DFT results

[HSE06+D3(BJ)] Ti4S5Te3 in P3m1: electronic DOS in a window of about ±0.4 eV centered on the Fermi energy = 0.294 states/eV per atom